(101) surface of α-cristobalite SiO$_{2}$ with 4.9 Q³ silanols/nm², band of the Hf-N stretch of N bonded to two C and Hf (mixed with the rock of CH3 bonded to N; symmetric N-C stretch of CH3 bonded to N; 2 modes per cell) at the reacting site after the step Zr-O-H* + Hf(NMe2)4 → Zr-O-Hf(NMe2)3* + HNMe2 (earlier: ZrCl4 binds at O-H and loses Cl as HCl, then H2O replaces the grafted group's Cl with OH, releasing HCl (three times)), A$_{cell}$ = 1.6 nm²
functional: rev-vdW-DF2
remark: not checked against measurements; the product may have lower forms
IR intensity per cell with the field normal to the surface: 9.4 km/mol